Simulation summary

crystal	space group	system	theory	remark	result
W2S2SeTe	P3m1	Po replacing Te (site 1 of 2), site fraction 1/8	HSE06	-	calculated E_LUMO − E_HOMO 0.000 eV
ZrS3	P21/m	Zn substituting for S (site 2 of 3), 1 in 36	rVV10	doubtful: the k-mesh, or the interpolation on it, may be too coarse	calculated E_LUMO − E_HOMO 0.000 eV
beta-GaS	P63/mmc	Ru substituting for Ga, 1 in 16	LDA	-	calculated E_LUMO − E_HOMO 0.000 eV
Gd2V2O7	P-1	neutral vacancy on the vanadium sublattice (4-fold site), simulation box of 44 atoms	HSE06	not the ground state	calculated E_LUMO − E_HOMO 2.109 eV; total spin moment per cell 59 Bohr magnetons; largest local magnetic moment (spin contribution) 6.926 Bohr magnetons
H2VSeO5	P-1	-	DSH	-	calculated E_LUMO − E_HOMO 5.206 eV; largest local magnetic moment (spin contribution) 0.893 Bohr magnetons
BaB6	Pm-3m	neutral B interstitial, simulation box of 28 atoms	optB88-vdW	-	calculated E_LUMO − E_HOMO 0.000 eV
HgTe	F-43m	Bi substituting for Te, 1 in 16	r²SCAN+D3(BJ)-ATM	-	calculated E_LUMO − E_HOMO 0.000 eV
Ca2LaTaN4	Pmn21	neutral La vacancy, 32-atom cell	ωB97X	-	calculated E_LUMO − E_HOMO 5.623 eV; total spin moment per cell 3 Bohr magnetons; largest local magnetic moment (spin contribution) 0.549 Bohr magnetons
CsBiO2	C2/c	Pb replacing Bi, site fraction 1/8	PBEsol0	-	calculated E_LUMO − E_HOMO 2.000 eV; total spin moment per cell 1 Bohr magnetons; largest local magnetic moment (spin contribution) 0.179 Bohr magnetons
SiC	P3m1	Co substituting for Si (site 4 of 5), 1 in 20	HSE03	doubtful: the step to a band edge, which was taken from another method's bands, may not hold here	calculated E_LUMO − E_HOMO 0.000 eV
In3Ga2N5	Imm2	neutral In vacancy (site 1 of 2), 30-atom cell	PBEsol	-	calculated E_LUMO − E_HOMO 0.051 eV
Ba2ZnBi2	C2/c	Hg substituting for Zn, 1 in 6	optB88-vdW	-	calculated E_LUMO − E_HOMO 0.101 eV
AcAuAsH	P3m1	neutral Au interstitial, simulation box of 32 atoms	PBEsol	-	calculated E_LUMO − E_HOMO 0.000 eV
In2AlAs3	P6_3mc	Zn replacing In (site 1 of 2), site fraction 1/16	PBEsol	-	calculated E_LUMO − E_HOMO 0.000 eV
MgCd3Po4	I-42m	In substituting for Mg, 1 in 4	PBEsol	-	calculated E_LUMO − E_HOMO 0.000 eV
HfSnO4	Cmmm	Bi replacing Sn, site fraction 1/8	DD-RSH-CAM	-	calculated E_LUMO − E_HOMO 1.862 eV; total spin moment per cell 1 Bohr magnetons; largest local magnetic moment (spin contribution) 0.185 Bohr magnetons
Rb2SeF4Br2	I4/mmm	neutral Br vacancy, 36-atom cell	HSE06	-	calculated E_LUMO − E_HOMO 1.919 eV; total spin moment per cell 1 Bohr magnetons; largest local magnetic moment (spin contribution) 0.285 Bohr magnetons
HfSnS2Se2	P3m1	Pb replacing Sn (next to 6 Se), site fraction 1/8	DD-RSH-CAM	-	calculated E_LUMO − E_HOMO 0.696 eV
AlCo7Si8	P1	mid pair	HSE06	-	calculated E_LUMO − E_HOMO 0.000 eV
Ga5SnP2As2Sb2	P1	close pair	HSE06	-	calculated E_LUMO − E_HOMO 0.000 eV
BaP2O4H4	Ccce	Cl replacing O, site fraction 1/16	r²SCAN0	-	calculated E_LUMO − E_HOMO 3.648 eV; total spin moment per cell 1 Bohr magnetons; largest local magnetic moment (spin contribution) 0.150 Bohr magnetons
PtS	P42/m	Na substituting for Pt (site 1 of 3), 1 in 16	vdW-DF2	-	calculated E_LUMO − E_HOMO 0.000 eV
MgPdCuO4	Imma	neutral Mg-on-Pd antisite, simulation box of 28 atoms	r²SCAN+D3(BJ)-ATM	-	calculated E_LUMO − E_HOMO 0.000 eV
RbScIn2Cl6	R3	Zn substituting for In (site 2 of 2), 1 in 6	HISS	-	calculated E_LUMO − E_HOMO 1.567 eV; total spin moment per cell 1 Bohr magnetons; largest local magnetic moment (spin contribution) 0.403 Bohr magnetons
stannite Cu2HgSiTe4	-	Ru replacing Hg, site fraction 1/4	OFR2	-	calculated E_LUMO − E_HOMO 0.000 eV
CdAs2	I4_122	Mo replacing Cd, site fraction 1/16	r²SCAN+rVV10	-	calculated E_LUMO − E_HOMO 0.037 eV
SnGe3Te4	R3m	neutral vacancy on the Ge sublattice, simulation box of 32 atoms	PBEsol	-	calculated E_LUMO − E_HOMO 0.000 eV
K2H2VOF5	C2/c	Pb replacing vanadium, site fraction 1/4	r2SCAN	-	calculated E_LUMO − E_HOMO 0.000 eV
Li2UMo2O10	P-1	F replacing O (site 4 of 5), dopant: F, 5%	r²SCAN50	-	calculated E_LUMO − E_HOMO 4.628 eV; total spin moment per cell 1 Bohr magnetons; largest local magnetic moment (spin contribution) 0.426 Bohr magnetons
NiAs-type BaO	-	As replacing O, site fraction 1/24	N12	-	calculated E_LUMO − E_HOMO 0.268 eV
In7GaP6As2	Pm	neutral In-on-P antisite (site 4 of 6), simulation box of 32 atoms	HSE06	-	calculated E_LUMO − E_HOMO 0.000 eV
In3Al2Sb5	R3m	Sn substituting for Al (site 2 of 2), 1 in 8	HSE06	-	calculated E_LUMO − E_HOMO 0.000 eV